Computed values

BaPtGaSn2 (I4mm) | r2SCAN+rVV10 | density: 8.53 g/cm³ | energy above competing phases: -11 meV/atom | cohesive energy: 4.39 eV/atom | states at Fermi level: 0.30 per eV per atom